First-principles data

SrGa<sub>12</sub>O<sub>19</sub> (P6<sub>3</sub>mc, hexagonal) by DFT-r2SCAN => electron band mass 0.29 m₀
C<sub>11</sub>H<sub>14</sub>BrNO<sub>3</sub>S (P-1, triclinic) by r2SCAN+rVV10 => electron band mass 7.10 m₀
CsRbHfF6 (P-31c) by DFT-r2SCAN => electron band mass 0.59 m₀
Ba<sub>4</sub>AgF<sub>10</sub> (R-3m, rhombohedral) by DFT-r2SCAN => electron band mass 1.60 m₀
Y<sub>5</sub>ScN<sub>6</sub> (C2/m, monoclinic) by DFT-r2SCAN => electron band mass 0.23 m₀
NaCa<sub>2</sub>YCl<sub>8</sub> (P2/m, monoclinic) by r2SCAN+rVV10 => electron band mass 3.30 m₀
LiTl<sub>2</sub>NbS<sub>4</sub> (Fddd, orthorhombic) by r2SCAN+rVV10 => electron band mass 1.30 m₀
BaSr<sub>3</sub>N<sub>2</sub>H<sub>2</sub> (Cm, monoclinic) by DFT-r2SCAN => electron band mass 1.30 m₀
Cs<sub>2</sub>KScF<sub>6</sub> (Fm-3m, cubic) by DFT-r2SCAN => electron band mass 12.00 m₀
RaAl2O(BO3)2 (R32) by DFT-r2SCAN => electron band mass 0.51 m₀
AgBiTe<sub>2</sub> (Pnma, orthorhombic) by r2SCAN+rVV10 => electron band mass 0.14 m₀
Al2Si2O7 (C2/m) by DFT-r2SCAN => electron band mass 0.43 m₀
FrMn4O8 (C2/m) by r2SCAN+U => electron band mass 2.80 m₀
C<sub>13</sub>H<sub>15</sub>N<sub>3</sub>O<sub>2</sub>S (P-1, triclinic) by r2SCAN+rVV10 => electron band mass 17.00 m₀
LiCaMoF6 (P42nm) by r2SCAN+U => electron band mass 3.30 m₀
Ac<sub>3</sub>SbN<sub>2</sub> (Cmcm, orthorhombic) by r2SCAN+rVV10 => electron band mass 0.49 m₀